First-principles data

crystal, symmetry, case, theory, remark, result
Zn4Se3S, R3m, "antisite S on the Zn sublattice (S_{Zn}), site 3a at 0 0 0, in the growth that favours it most", r²SCAN with HSE06 band edges, -, formation energy with Fermi level in mid gap 2.52 eV
Cu2InAlTe4, I-4, "Nd on In's site, in the growth that favours it most", r²SCAN+rVV10 with HSE06 band edges, -, formation energy with Fermi level in mid gap 1.66 eV
Cu2HgSnSeS3, Cm, vacant Sn site (Va_{Sn}), r²SCAN with HSE06 band edges, further charges may be stable, transition level above valence band (+1/-2) 0.60 eV; transition level below conduction band (+1/-2) 0.01 eV
Ti3S4, P63/m, -, r2SCAN, -, nearest neighbours (Ti–S) 2.41 Å
AgAuIn2O4, P-6m2, native O interstitial (O_{i}), HSE06, further charges may be stable, transition level above valence band (0/-1) 0.12 eV; transition level below conduction band (0/-1) 0.61 eV
β-gallia, -, "In hopping between interstitial positions, triply positive", HSE06, "In r2SCAN a form with the displaced host atom further from the guest, or the host further rearranged, lies up to 0.2 eV below the lowest compact form", migration barrier (along [0 1 0]) 0.98 eV
TeSeO4, Cc, "O vacancy, site 4a at 0.5 0.25 0.82", r²SCAN with HSE06 band edges, -, zero phonon line (electron capture at charge +1) 2.47 eV; relaxation energy (electron capture at charge +1) 1.11 eV; mean phonon energy (electron capture at charge +1) 62 meV; classical barrier to nonradiative capture (electron capture at charge +1) 0.42 eV; emission peak if radiative (electron capture at charge +1) 1.36 eV; emission width at 300 K (electron capture at charge +1) 0.68 eV
Sr5Ga6O14, P21/c, "(001) surface, ending in half a plane of Sr over Sr", r2SCAN, -, outer atoms move out from slab middle (Sr) -0.56 Å
SiSeS, C2/m, "(20-1) surface, S-terminated, with Se beneath", r²SCAN+rVV10, -, tensile surface stress averaged over directions -0.1 N/m
RbReO4, I41/a, "neutral Rb vacancy, Rb-rich", r2SCAN, -, unrelaxed formation energy 6.92 eV; change of net moment 1 μB
BiInS3, Pnma, antisite S on the In sublattice (S_{In}), DD-RSH-CAM, further charges may be stable, transition level above valence band (+1/-1) 1.47 eV; transition level below conduction band (+1/-1) 0.82 eV
In2CrTiF8, P-1, "(010) surface, ending in half a plane of In over 2 F, from the bulk band edges", HSE06, -, electron affinity 2.35 eV
BaSr2F6, I4/mmm, "native Sr interstitial (Sr_{i}), in the growth that favours it most", r²SCAN with HSE06 band edges, further charges may be stable, formation energy with Fermi level at valence band top (charge +2) -11.16 eV
Mg2SnS4, Pnma, "antisite Sn on the Mg sublattice (Sn_{Mg}), site 4a at 0 0 0", HSE06, further charges may be stable, transition level above valence band (+2/+1) 1.51 eV; transition level below conduction band (+2/+1) 1.73 eV; transition level above valence band (+1/0) 1.66 eV; transition level below conduction band (+1/0) 1.58 eV
Li2HPO3·H2O, P21/c, "vacant H site (Va_{H}), site 4e at 0.08 0.74 0.25, in equilibrium with the phases into which the crystal would decompose", r²SCAN+rVV10 with HSE06 band edges, -, formation energy with Fermi level at valence band top (charge +1) 2.27 eV; formation energy with Fermi level at valence band top (charge 0) 3.27 eV; formation energy with Fermi level at valence band top (charge -1) 5.52 eV
KAgHfTe2Se, P21/m, "F at the Te position (F_{Te}), site 2e at 0.78 0.25 0.06", DD-RSH-CAM, -, transition level above valence band (+1/0) 0.76 eV; transition level below conduction band (+1/0) 0.03 eV
AgVP2O7, P21/c, "(001) surface, ending in 2 O over P2O, 2 O and O, from the bulk band edges", r²SCAN+U, -, ionization potential 8.87 eV
N-Nb2O5, C2/m, "(30-1) surface, ending in O over NbO2", r2SCAN, -, surface energy 0.94 J/m2
ScNiC2, P4/nmm, "(100) surface, ScNiC2-terminated, with ScNiC2 beneath", r2SCAN, -, work function 3.74 eV
ordered zinc-blende InGaAs2, -, "Ru hopping between interstitial positions, singly positive, unpaired electrons: 1", r2SCAN, "The search reached its limit of time before it had tried every likely hop, so a lower path is likelier than usual", migration barrier (within the (0 0 1) plane) 0.48 eV
Cs2GeSe3, C2/m, "(001) surface, Se-terminated, with Cs beneath", r²SCAN+rVV10, -, outer atoms move out from slab middle (Se) 0.01 Å
ErIrGe2, Immm, "(001) surface, ending in 2 Er over 2 Ge", r2SCAN, -, work function 2.51 eV
TlBi2, P6/mmm, "(10-10) surface, terminated by half a layer of Tl, with Bi beneath", r²SCAN+rVV10, -, work function 3.79 eV
aluminium nitride, -, Sc–Ca complex (Sc_{Al}–Ca_{Al}), r2SCAN, -, binding energy (positive if they attract) (Ca_Al(+1) + Sc_Al(0) → Ca_Al–Sc_Al(+1)) -0.04 eV; binding energy (positive if they attract) (Ca_Al(0) + Sc_Al(0) → Ca_Al–Sc_Al(0)) -0.02 eV; binding energy (positive if they attract) (Ca_Al(-1) + Sc_Al(0) → Ca_Al–Sc_Al(-1)) 0.00 eV